Simulation summary

Zr2Ru5SiB2 (P4/mbm) by r2SCAN, harmonic => min. optical phonon freq. at Γ (DFT-r2SCAN, neg. if imag.) 85 cm-1, r2SCAN maximum zone-center phonon frequency without the nonanalytic correction 620 cm-1, lowest r2SCAN phonon frequency at zone-boundary points q = G/2 (negative if imaginary) 61 cm-1, frequency of the most unstable phonon mode from r2SCAN (negative, or 0 if all modes are stable) 0 cm-1, highest frequency in the r²SCAN phonon dispersion 623 cm-1, average phonon frequency (r2SCAN) 262 cm-1